Calculated properties

crystal, symmetry, theory, remark, result
AgBi3O6, P2/m, DFT-r2SCAN, doubtful, harmonic average of the effective mass of holes over crystal directions 2.785 mₑ
C4HgMgN4S4, I-4, r2SCAN+SOC, -, harmonic average of the effective mass of holes over crystal directions 3.149 mₑ
BrFILa, R3m, vdW-DF-C09, -, harmonic average of the effective mass of holes over crystal directions 0.812 mₑ; G_H 15.51 GPa; aggregate Young's modulus Y (VRH) 40.13 GPa; C11 94.13 GPa; C12 39.35 GPa
Bi2In2S5O, P1, DFT-r2SCAN, -, "harmonic average of the effective mass of holes over crystal directions 0.742 mₑ; maximum zone-centre vibrational frequency of the computational cell 470.4 cm-1; energy of mixing ΔE_mix (reference states: BiInO3 and BiInS3, both in space group R-3) 37.27 meV/atom"